Calculated properties

compound, system, theory, bond length Hf-Cl [Å], shortest bond length Hf-Cu (to the surface) [Å], longest bond length Hf-Cu (to the surface) [Å], height above the adsorbate-free surface's top heavy atom [Å]
bare Cu(100), "Hf atom (bonded to 4 Cl, and to 5 Cu of the surface) of intact adsorbed HfCl4, coverage 0.99 per nm²", r2SCAN+rVV10, 2.45, 2.42, 3.21, 2.1